## In2GaAlP4 (P3m1)
PBE results
mass per unit volume: 3.956 g/cm³
mean distance to the closest neighbouring atom: 2.451 angstrom
lattice parameter a: 4.043 angstrom
unit cell dimension c: 13.35 angstrom
mean P-site bond distance (CN = 4): 2.487 angstrom

## KBiNb2O6 (P4/mmm)
PBE results
mass per unit volume: 6.586 g/cm³
mean distance to the closest neighbouring atom: 2.188 angstrom
lattice parameter a: 4.043 angstrom
unit cell dimension c: 8.173 angstrom
mean Bi-site bond distance (CN = 12): 2.856 angstrom

## ZrW3Si4 (Pmm2)
PBEsol results
mass per unit volume: 10.23 g/cm³
lattice parameter a: 3.088 angstrom
d_avg (W site to first-shell neighbours): 2.789 angstrom

## Fe3Co (Pmm2)
PBEsol results
mass per unit volume: 9.589 g/cm³
mean distance to the closest neighbouring atom: 2.377 angstrom
lattice parameter a: 2.424 angstrom
lattice parameter b: 3.846 angstrom
unit cell dimension c: 4.207 angstrom
mean Fe-site bond distance (CN = 12): 2.403 angstrom